DFT results

Calculations on hexagonal SrPdP (space group P63/mmc) with r²SCAN yield a magnetic moment per atom of 0.00 μ_B/atom. Calculations on triclinic Li2CuFeF6 (space group P1) with r2SCAN+U yield a magnetic moment per atom of 0.00 μ_B/atom. Calculations on trigonal Be4P2Te (space group P3m1) with HSE06 yield a magnetic moment per atom of 0.00 μ_B/atom. Calculations on tetragonal Cs3Cd2I2Br5 (space group I4/mmm) with PBEsol yield a magnetic moment per atom of 0.00 μ_B/atom. With r²SCAN, we obtain for rhombohedral La2RuCuI (space group R3m) a magnetic moment per atom of 0.00 μ_B/atom. With PBEsol, we obtain for cubic CoIrIn2 (space group Fm-3m) a magnetic moment per atom of 0.00 μ_B/atom. Calculations on K2HgSnTe4 (space group I-42m) with r2SCAN+rVV10 yield a magnetic moment per atom of 0.00 μ_B/atom. With r²SCAN, we obtain for monoclinic RbTaMoO6 (space group Cc) a magnetic moment per atom of 0.00 μ_B/atom. With r²SCAN, we obtain for tetragonal SrDyTlPb (space group P4mm) (remark: 4f moments left out) a magnetic moment per atom of 0.00 μ_B/atom. Calculations on tetragonal LiRu2Si2 (space group I4/mmm) with r²SCAN yield a magnetic moment per atom of 0.00 μ_B/atom. Calculations on tetragonal ThRu2Si2 (space group I4/mmm) with r²SCAN yield a magnetic moment per atom of 0.00 μ_B/atom. With r²SCAN, we obtain for rhombohedral Pb2GaNbO6 (space group R3m) a magnetic moment per atom of 0.00 μ_B/atom.